Calculated properties

Task: estimate the WC result for Al₃PtY₃Si₂ [P6̄2m].
Answer: formation energy -0.93 eV/atom

Q: What does r²SCANh give for BiSn₂Cd₂As₃ [C2]?
A: The volume is 30.3 Å³/atom.

Q: What does HSE06 give for ordered Cu₅Sn₀.₅Ge₀.₅ [C2/m]?
A: The calculated band gap is 0.00 eV.

Task: estimate the SG4 result for InGa2AlP3Sb [Cm].
Answer: energy of mixing from In3AlP3Sb and Ga3AlP3Sb in the R3m structure 12.15 meV/atom